Computed values

the gas-phase dissociation BCl3(OH2) → BCl2(OH2) + Cl
functional: ωB97M-V//ωB97X-D3(BJ)
remark: not checked against measurements
bond dissociation energy at 0 K: 5.08 eV

gas-phase dissociation SiF3(OMe) → SiF2(OMe) + F
functional: r2SCAN-D4//ωB97X-D3(BJ)
remark: not checked against measurements
bond dissociation energy at 0 K: 6.86 eV

removal of one iodine atom from an isolated C₂F₅I molecule to leave C₂F₅, parent molecule: pentafluoroiodoethane
functional: ωB97M-V//ωB97X-D3(BJ)
remark: not checked against measurements
bond dissociation energy at 0 K: 2.18 eV

the gas-phase dissociation Mo(PF3)5 → Mo(PF3)4 + PF3
functional: B2GP-PLYP-D3(BJ)//ωB97X-D3(BJ)
remark: not checked against measurements
bond dissociation energy at 0 K: 1.83 eV